Calculated properties

Task: estimate the HSE03 result for the (0001) face of Mg₃Zr₄ (space group P6₃/m) (thickness t = 9.9 Å).
Answer: workfunction 4.0 eV

Task: estimate the hybrid DFT (HSE06) result for the (101) face of AgCuGa₄ (space group P4/mmm) (thickness t = 13.7 Å) (remark: doubtful: the cells may differ in a second way, such as a distortion that only some of them made, so their differences needn't come from the stated change).
Answer: workfunction 4.2 eV

Task: estimate the optPBE-vdW result for the (112̄0) face of TiNbC (space group R3m) (thickness t = 7.7 Å).
Answer: workfunction 3.6 eV

Q: What does hybrid DFT (HSE06) give for the (110) face of SrAg₂Al₂ (space group P4/nmm) (thickness t = 8.8 Å)?
A: The workfunction is 3.7 eV.

Task: estimate the hybrid DFT (HSE06) result for the (101) face of Nb₅Cr₄Fe (space group P4/mmm) (thickness t = 9.0 Å).
Answer: workfunction 3.9 eV

Q: What does DFT (r2SCAN) give for a (101) film of Sc₂ZrGa₂ (around 12 Å in thickness, indices relative to the ordered structure's axes)?
A: The workfunction is 3.4 eV.

Task: estimate the hybrid DFT (HSE06) result for a (0001) film of Ca₂Mg₄Zn (around 15 Å in thickness, indices relative to the ordered structure's axes).
Answer: workfunction 3.8 eV

Task: estimate the MS-B86bl result for the (101) face of AuIn₈ (space group I4/mmm) (thickness t = 8.2 Å).
Answer: workfunction 3.8 eV

Q: What does optPBE-vdW give for the (100) face of BaPd₂Ga (space group Pmmn) (thickness t = 8.7 Å)?
A: The workfunction is 3.3 eV.

Task: estimate the r2SCAN+D4 result for the (101̄1) face of AgCu₈ (space group R3̄) (thickness t = 7.6 Å).
Answer: workfunction 4.4 eV

Task: estimate the HSE06+D3(BJ) result for a sheet of V₂Se (space group P4/nmm) (3-layer stack).
Answer: workfunction 4.0 eV

Q: What does DFT-PBEsol give for the (100) face of BaAg₂Al₂ (space group I4/mmm) (thickness t = 6.7 Å)?
A: The workfunction is 3.2 eV.